At the HSE06 level, monoclinic Pd3AgZn [No. 12] shows a density of states within about 0.2 eV of the Fermi level of 0.253 states/eV per atom.

According to r2SCAN+rVV10, the (100) monoclinic Ru2Co3 surface [No. 12] (7.2 Å thick film) has a density of states within about 0.2 eV of the Fermi level of 0.892 states/eV per atom, a spin polarisation near the Fermi level of -3.17 % and a largest spin moment on one atom of 2.095 μB.

At the TM level, orthorhombic LaSn [No. 63] shows a density of states within about 0.2 eV of the Fermi level of 0.769 states/eV per atom and a mean Fermi velocity of 3.332 10⁵ m/s.

According to r2SCAN, the (110) surface of ZrRuNiIn [F-43m] (9.0 Å film) has a density of states within about 0.2 eV of the Fermi level of 0.570 states/eV per atom.

According to r2SCAN+rVV10, the (010) orthorhombic Ti6CoCu5 surface [No. 35] (19.4 Å thick film) has a density of states within about 0.2 eV of the Fermi level of 0.657 states/eV per atom.

At the PBEsol level, the (010) surface of HfIn2 [Cmmm] (13.5 Å film) shows a density of states within about 0.2 eV of the Fermi level of 0.422 states/eV per atom.

According to r2SCAN+SOC, the (100) tetragonal LaZr2Ir2 surface [No. 139] (9.0 Å thick film) has a density of states within about 0.2 eV of the Fermi level of 1.115 states/eV per atom.

According to HISS, orthorhombic Nb3SiN [No. 63] has a density of states within about 0.2 eV of the Fermi level of 0.284 states/eV per atom.

According to r2SCAN, the (100) tetragonal CaPt2AlSi surface [No. 129] (12.4 Å thick film) has a density of states within about 0.2 eV of the Fermi level of 0.463 states/eV per atom.

According to LDA, a sheet of MoReS4 [C2/m] (1 layer) has a density of states within about 0.2 eV of the Fermi level of 0.359 states/eV per atom.

At the r2SCAN level, the (001) orthorhombic LaFeAl4 surface [No. 51] (6.9 Å thick film) shows a density of states within about 0.2 eV of the Fermi level of 0.498 states/eV per atom, a spin polarisation near the Fermi level of -50.05 % and a largest spin moment on one atom of 2.004 μB.

According to PBEsol+SOC, a sheet of HfZrVS6 [R3] (1 layer) has a density of states within about 0.2 eV of the Fermi level of 0.565 states/eV per atom, a largest spin moment on one atom of 1.028 μB and a largest orbital moment on one atom, in size of 0.020 μB.

At the vdW-DF-C09 level, the (11-20) hexagonal PdNi5 surface [No. 187] (5.1 Å thick film) shows a density of states within about 0.2 eV of the Fermi level of 1.932 states/eV per atom, a spin polarisation near the Fermi level of -82.03 % and a largest spin moment on one atom of 0.809 μB.

At the optB88-vdW level, the (11-20) hexagonal LuCuSi surface [No. 194] (8.1 Å thick film) (remark: doubtful) shows a density of states within about 0.2 eV of the Fermi level of 0.337 states/eV per atom.

At the LDA level, the (010) orthorhombic MnFe2Co3 surface [No. 65] (8.0 Å thick film) shows a density of states within about 0.2 eV of the Fermi level of 1.280 states/eV per atom, a spin polarisation near the Fermi level of -27.25 % and a largest spin moment on one atom of 3.159 μB.

At the r2SCAN level, the (100) tetragonal FeRhNi2 surface [No. 139] (8.9 Å thick film) shows a density of states within about 0.2 eV of the Fermi level of 0.668 states/eV per atom, a spin polarisation near the Fermi level of -59.12 % and a largest spin moment on one atom of 3.369 μB.

At the HSEsol level, a (001) surface slab of Ir2Rh (~11 Å thick, outermost Rh replaced by Co) shows a density of states within about 0.2 eV of the Fermi level of 0.789 states/eV per atom, a spin polarisation near the Fermi level of 1.37 % and a largest spin moment on one atom of 2.289 μB.

According to HSEsol, the (001) orthorhombic Sr2Rh3Sb4 surface [No. 69] (19.9 Å thick film) has a density of states within about 0.2 eV of the Fermi level of 0.400 states/eV per atom.

At the PBEsol level, a (001) film of NiCu (about 8 Å thick ({10-11} on the underlying hexagonal axes), with Ag for the outermost Cu) shows a density of states within about 0.2 eV of the Fermi level of 1.235 states/eV per atom, a spin polarisation near the Fermi level of -44.41 % and a largest spin moment on one atom of 0.332 μB.

According to r2SCAN, the (010) surface of HT-TiPtGe [Pnma] (5.8 Å film) has a density of states within about 0.2 eV of the Fermi level of 0.848 states/eV per atom.

At the r2SCAN+rVV10 level, tetragonal YNi2Zn4 [No. 139] shows a density of states within about 0.2 eV of the Fermi level of 0.455 states/eV per atom.

According to r2SCAN+SOC, the (11-20) hexagonal Hf2CSb surface [No. 194] (8.4 Å thick film) has a density of states within about 0.2 eV of the Fermi level of 0.356 states/eV per atom.

According to v2-sregTM, tetragonal Ni3Ga2Al [No. 123] has a density of states within about 0.2 eV of the Fermi level of 0.432 states/eV per atom.

According to r2SCAN, the (100) orthorhombic W2B3 surface [No. 44] (9.1 Å thick film) has a density of states within about 0.2 eV of the Fermi level of 0.283 states/eV per atom.

According to BEEF-vdW, the (001) surface of BaMg2Au [Cmcm] (12.6 Å film) has a density of states within about 0.2 eV of the Fermi level of 0.627 states/eV per atom.

At the r2SCAN+rVV10 level, SrCa2Zn3 [P4/mmm] shows a density of states within about 0.2 eV of the Fermi level of 0.677 states/eV per atom.

At the r2SCAN level, monoclinic Ru2Si [No. 12] shows a density of states within about 0.2 eV of the Fermi level of 0.625 states/eV per atom.

According to HSE12s, the (110) tetragonal FePd2Zn surface [No. 123] (7.8 Å thick film) has a density of states within about 0.2 eV of the Fermi level of 0.238 states/eV per atom, a spin polarisation near the Fermi level of -38.01 % and a largest spin moment on one atom of 3.615 μB.

According to r2SCAN, the (10-10) surface of CoAg2Cu3 [P-3m1] (9.2 Å film) has a density of states within about 0.2 eV of the Fermi level of 0.409 states/eV per atom, a spin polarisation near the Fermi level of -29.19 % and a largest spin moment on one atom of 2.011 μB.

At the WC level, the (110) tetragonal Ir2PdGa3 surface [No. 123] (10.3 Å thick film) shows a density of states within about 0.2 eV of the Fermi level of 0.405 states/eV per atom.

According to r2SCAN, ZrTa2Al4 [I4/mmm] has a density of states within about 0.2 eV of the Fermi level of 0.293 states/eV per atom.

According to HISS+SOC, the (10-10) surface of BaRh2Zn [R-3m] (7.7 Å film) has a density of states within about 0.2 eV of the Fermi level of 0.295 states/eV per atom.